compound & space group & theory & result \\
\hline
orthorhombic ordered KAuSe$_{0.5}$S$_{1.5}$ & Amm2 & DFT (PBEsol) & hole effective mass (harmonic mean over directions) 1.945 m_e; Voigt–Reuss–Hill shear modulus 12.33 GPa; E$_{VRH}$ 31.97 GPa; frequency of the highest optical mode at Γ in the computed cell 322.7 cm-1; mixing energy relative to KAuSe$_2$ and KAuS$_2$ in the P4/mbm structure 3.619 meV/atom; Poisson's ratio (Hill) 0.296 \\
rhombohedral Al$_7$P$_4$As$_3$ & R3m & DFT-LDA & hole effective mass (harmonic mean over directions) 0.308 m_e \\
monoclinic Ba$_2$Sr$_2$AsSe$_2$I & P2/m & DFT (PBEsol) & hole effective mass (harmonic mean over directions) 0.418 m_e; Voigt–Reuss–Hill shear modulus 20.83 GPa; E$_{VRH}$ 52.47 GPa; frequency of the highest optical mode at Γ in the computed cell 146.8 cm-1; mixing energy relative to Ba$_4$AsSe$_2$I and Sr$_4$AsSe$_2$I in the P2/m structure 19.84 meV/atom; Poisson's ratio (Hill) 0.260 \\
tetragonal RbNa$_2$BN$_2$ & I4/mmm & WC & hole effective mass (harmonic mean over directions) 2.249 m_e \\